Calculated properties

InSbNAs in No. 160 by DFT (r2SCAN) → density 6.021 g/cm³, mean distance to the nearest neighbour 2.349 Å, lattice constant a 3.808 Å, lattice constant c 42.89 Å, mean distance from the Sb site to its first shell of neighbours 2.443 Å
K2RbYI6 in No. 146 by DFT (r2SCAN) → density 3.405 g/cm³, mean distance to the nearest neighbour 3.195 Å, lattice constant a 8.687 Å, lattice constant c 22.70 Å, mean distance from the Rb site to its 6 nearest neighbours 3.642 Å
NaLi2O9 in Imm2 by DFT (r2SCAN) → density 2.415 g/cm³, mean distance to the nearest neighbour 1.554 Å, lattice constant a 5.054 Å, lattice constant b 8.687 Å, lattice constant c 5.663 Å, mean distance from Li to its 6 nearest neighbours 2.156 Å
FrRbAg2Te2 in No. 164 by hybrid DFT (HSE06) → density 5.780 g/cm³, mean distance to the nearest neighbour 3.173 Å, lattice constant a 4.849 Å, lattice constant c 11.00 Å, mean distance from the Rb site to its 12 nearest neighbours 3.819 Å
Sn3Pb in No. 221 by DFT-PBEsol → density 8.543 g/cm³, mean distance to the nearest neighbour 3.383 Å, lattice constant a 4.784 Å, mean distance from Pb to its 12 nearest neighbours 3.383 Å, mean distance from Sn to its 12 nearest neighbours 3.383 Å
Y2S3 in C2/c by DFT (r2SCAN) → density 3.517 g/cm³, mean distance to the nearest neighbour 2.700 Å, lattice constant a 6.983 Å, lattice constant b 11.60 Å, lattice constant c 6.791 Å, β of the conventional cell 109.8 °; vs lab value: Y2S3 (monoclinic, P21/m): density 3.87 g/cm³ (theoretical density)
BaHfN2 in No. 122 by hybrid DFT (HSE06) → density 7.463 g/cm³, mean distance to the nearest neighbour 2.230 Å, lattice constant a 5.939 Å, lattice constant c 8.677 Å, mean distance from the Hf site to its 4 nearest neighbours 2.055 Å
Sn3C3Si2 in P3m1 by DFT (r2SCAN) → density 5.548 g/cm³, mean distance to the nearest neighbour 2.182 Å, lattice constant a 3.549 Å, lattice constant c 12.30 Å, mean distance from the C site to its 4 nearest neighbours 2.166 Å